Computed values

r²SCAN+rVV10 run on amorphous SiC:H with a hydrogen content of 42 at.% (simulation cell Si40C44H60), reaction Si-CH3 + CH3OH → Si-OCH3 + CH4 of one molecule with one Si-CH3 bond, at one 1.87 Å bond picked for a low transition state, with the attacked Si bonded to 1 H and 3 C, and the leaving C to 3 H and 1 Si at angles of 107°, 112° and 114° to the bond, in the product (remark: the glass is a bond-switching model) finished: net charge on the attacked Si by Bader partitioning = 2.84 e, Bader charge on the O atom of the molecule = -1.38 e